Formula  Space group  System  Method  ²⁷Al nuclear quadrupole coupling constant (NQCC) [MHz]  Quadrupole asymmetry parameter  Atomic spin population (Voronoi partitioning) [electrons]  Spin-up minus spin-down s occupation in the atom's PAW sphere [electrons]  p-orbital spin population in the atom's PAW sphere [electrons]  N<sub>d</sub>↑ − N<sub>d</sub>↓ in the atom's PAW sphere [electrons]
α-Al<sub>2</sub>O<sub>3</sub>  R-3c  complex of substitutional chlorine on the oxygen site and a missing aluminum atom, charge -1, spin 1/2, about C1 symmetry, nucleus: Al with 6 O at 1.85 to 1.97 Å, 4.0 Å from the atom with the most spin  HSE06  2.22  0.74  0.005  0.001  0.002  0.002